DFT results

When K2PbBr4 (C2/m) is calculated with hybrid DFT (HSE06), the mean distance d_avg of the 6 nearest atoms from the Pb site is 3.048 Å.